DFT results

QSGW with the vertex run on monoclinic SbSe₂ in C2/m finished: band gap by QSGW with the vertex = 0.95 eV, least direct gap by QSGW with the vertex = 1.00 eV
r2SCAN run on orthorhombic Li₅RhZn₂ in Pbam finished: energy of formation = -0.18 eV/atom
r2SCANh run on LaSc7In24S48 in R3 finished: net moment = 0.00 μB/atom
HSE06, as a correction to r2SCAN+rVV10 run on (110) zinc-blende GaAs surface in F-43m finished: ionisation energy by HSE06 = 5.28 eV, electron affinity by HSE06 at the most stable face = 3.85 eV; vs expt.: ionisation energy 5.4 eV (single crystal, (110) face, cleaved surface, photoelectric yield spectra), electron affinity 4 eV (zinc blende, single crystal, (110) face, cleaved in UHV)
r2SCAN run on InGeTe3 in P-31m finished: electronic permittivity by r2SCAN = 10.69
the study of a defect (r2SCAN, against HSE06's band edges) run on rhombohedral MgTiN₂ in R-3m, vanadium substituting for Ti finished: defect's formation energy in mid-gap, under the growth that favours it = -0.06 eV
r2SCAN run on tetragonal Ag₂CdSiS₄ in I-42m, temperature: 300, carriers: electrons, doping: 19 finished: ratio of the best axis's peak power factor with electrons at 300 K by AMSET to the worst axis's at that doping = 1.2, peak figure of merit with electrons at 300 K for an assumed lattice = 0.13, electrons' deformation potential = 5.2 eV, electronic permittivity, as AMSET was given it = 5.9, static permittivity, as AMSET was given it = 8.9
r2SCAN+D4 run on triclinic Te₂O₃F₂ in P-1 finished: shear modulus = 23 GPa, Young's modulus = 54 GPa